PET-OMat-S (machine-learned potential) gives MgScCu2 (P4/mmm) an E_form of -0.19 eV atom⁻¹.
PET-MAD-S 1.6 (machine-learned potential) gives chalcopyrite AgGaSe2 (I-42d, tetragonal) an E_form of -0.54 eV atom⁻¹. Experiment gives it a formation enthalpy of -239.4 kJ/mol (298 K, EMF).
GGA-PBEsol predicts that CLaLuN2O2 (P3m1, trigonal) has an E_form of -2.17 eV atom⁻¹.
r²SCAN gives AlAs4Ga5P2 (R3, rhombohedral) an E_form of -0.49 eV atom⁻¹.
SevenNet-0 (machine-learned potential) gives Ga2InSbTe6 (Cm, monoclinic) (remark: doubtful: it includes the strain energy of another functional's geometry) an E_form of -0.24 eV atom⁻¹.
BLYP gives RbCsMgBr4 (I4mm) (remark: doubtful: it includes the strain energy of another functional's geometry) an E_form of -1.76 eV atom⁻¹.
PET-OMAD-S (machine-learned potential) predicts that ZrPdSn (P63mc) has an E_form of -0.79 eV atom⁻¹.
PBEsol+D3(BJ) predicts that AgCdCl6NaPb (R3, rhombohedral) (remark: doubtful: it includes the strain energy of another functional's geometry) has an E_form of -1.17 eV atom⁻¹.
GGA-PBEsol gives CN2OTi4 (P2/m, monoclinic) an E_form of -1.90 eV atom⁻¹.
r²SCAN gives Se2SnTa (P-6m2, hexagonal) an E_form of -0.68 eV atom⁻¹.
HSE predicts that AlBi2GaO6 (Cm, monoclinic) has an E_form of -1.80 eV atom⁻¹.
r²SCAN predicts that Ag2K3RbSb2 (Pm, monoclinic) has an E_form of -0.50 eV atom⁻¹.
SCAN predicts that Ge2Se5Sn4Te (P3m1, trigonal) (remark: doubtful: it includes the strain energy of another functional's geometry) has an E_form of -0.28 eV atom⁻¹.
HSE predicts that LaPdRhTi2 (I4mm, tetragonal) has an E_form of -0.66 eV atom⁻¹.
WC predicts that TaRu2Si (P4/mmm) (remark: doubtful: it includes the strain energy of another functional's geometry) has an E_form of -0.54 eV atom⁻¹.
HSE gives NbW3 (Pmm2, orthorhombic) an E_form of 0.15 eV atom⁻¹.